Computed values

We ran HISS + transition-state theory with r²SCAN prefactors on interstitial H in amorphous In2O3 (in cells of 150 atoms) (150-atom supercell, sample 4) (remark: a learned potential made the glass; the activation energy is too high, to judge by measurements on In-Ga-Zn oxides) and found that its activation energy for defect diffusion (charge +1, 100–400 °C) is 1.41 eV and its base-10 logarithm of the diffusivity prefactor D0 in cm²/s in the +1 charge state, 100–400 °C is -0.5.

When O vacancy in amorphous In–Zn–O with a cation ratio In:Zn of 1:3 (153-atom supercell, sample 1) is calculated with HISS + transition-state theory with r²SCAN prefactors (remark: a learned potential made the glass; not checked against measurements; corrected for the glass's own relaxation), the activation energy for defect diffusion (charge +2, 100–400 °C) is 1.62 eV and the base-10 logarithm of the diffusivity prefactor D0 in cm²/s in the +2 charge state, 100–400 °C is -1.1.

When interstitial hydrogen in amorphous indium tungsten zinc oxide (In:W:Zn = 3:1:2) (155-atom supercell, sample 1) is calculated with r²SCAN + transition-state theory (remark: a learned potential made the glass; the activation energy is too high, to judge by measurements on In-Ga-Zn oxides), the activation energy for defect diffusion (charge +1, 100–400 °C) is 1.01 eV and the base-10 logarithm of the diffusivity prefactor D0 in cm²/s in the +1 charge state, 100–400 °C is -2.1.

We ran HISS + transition-state theory with r²SCAN prefactors on H at an interstitial site in amorphous In-Sn oxide (In:Sn = 5:1 at. ratio) (averaged over samples) (remark: a learned potential made the glass; the activation energy is too high, to judge by measurements on In-Ga-Zn oxides) and found that its activation energy for defect diffusion (charge +1, 100–400 °C) is 1.42 eV.

When interstitial hydrogen in amorphous Ga2O3 (180-atom supercell, sample 8) is calculated with HISS + transition-state theory with r²SCAN prefactors (remark: a learned potential made the glass; the activation energy is too high, to judge by measurements), the activation energy for defect diffusion (charge +1, 100–400 °C) is 1.08 eV and the base-10 logarithm of the diffusivity prefactor D0 in cm²/s in the +1 charge state, 100–400 °C is -2.9.

We ran DD-PBE0 + transition-state theory with r²SCAN prefactors on interstitial hydrogen in amorphous indium tin zinc oxide (In:Sn:Zn = 1:1:1) (150-atom supercell, sample 1) (remark: a learned potential made the glass; the activation energy is too high, to judge by measurements on In-Ga-Zn oxides) and found that its activation energy for defect diffusion (charge +1, 100–400 °C) is 1.49 eV and its base-10 logarithm of the diffusivity prefactor D0 in cm²/s in the +1 charge state, 100–400 °C is -1.6.

We ran HISS + transition-state theory with r²SCAN prefactors on interstitial H in amorphous In-Ge oxide (In:Ge = 5:1) (155-atom sample no. 6) (remark: a learned potential made the glass; the activation energy is too high, to judge by measurements on In-Ga-Zn oxides) and found that its activation energy for defect diffusion (charge +1, 100–400 °C) is 1.26 eV and its base-10 logarithm of the diffusivity prefactor D0 in cm²/s in the +1 charge state, 100–400 °C is -0.4.

When interstitial H in amorphous Ga-Zn oxide (Ga:Zn = 2:1) (168-atom sample no. 7) is calculated with r²SCAN + transition-state theory (remark: a learned potential made the glass; the activation energy is too high, to judge by measurements), the activation energy for defect diffusion (charge +1, 100–400 °C) is 0.93 eV and the base-10 logarithm of the diffusivity prefactor D0 in cm²/s in the +1 charge state, 100–400 °C is -2.7.

When hydrogen interstitial in low-density a-InGaZnO4 with a density of 5.24 g cm⁻³ (168-atom supercell, sample 8) is calculated with DD-PBE0 + transition-state theory with r²SCAN prefactors (remark: a learned potential made the glass; the activation energy is too high, to judge by measurements), the activation energy for defect diffusion (charge +1, 100–400 °C) is 1.34 eV.

We ran HISS + transition-state theory with r²SCAN prefactors on interstitial hydrogen in amorphous indium hafnium zinc oxide (In:Hf:Zn = 3:1:2) (145-atom supercell, sample 1) (remark: a learned potential made the glass; the activation energy is too high, to judge by measurements on In-Ga-Zn oxides) and found that its activation energy for defect diffusion (charge +1, 100–400 °C) is 1.06 eV and its base-10 logarithm of the diffusivity prefactor D0 in cm²/s in the +1 charge state, 100–400 °C is -2.9.

When the H_i defect in amorphous In-Ga-Sn-Zn oxide (In:Ga:Sn:Zn = 2:1:1:2) (145-atom supercell, sample 6) is calculated with HISS + transition-state theory with r²SCAN prefactors (remark: a learned potential made the glass; the activation energy is too high, to judge by measurements on In-Ga-Zn oxides), the activation energy for defect diffusion (charge +1, 100–400 °C) is 1.69 eV and the base-10 logarithm of the diffusivity prefactor D0 in cm²/s in the +1 charge state, 100–400 °C is -0.4.

We ran DD-PBE0 + transition-state theory with r²SCAN prefactors on interstitial H in amorphous In-W oxide (In:W = 5:1) (165-atom sample no. 1) (remark: a learned potential made the glass; the activation energy is too high, to judge by measurements on In-Ga-Zn oxides) and found that its activation energy for defect diffusion (charge +1, 100–400 °C) is 1.32 eV and its base-10 logarithm of the diffusivity prefactor D0 in cm²/s in the +1 charge state, 100–400 °C is -1.3.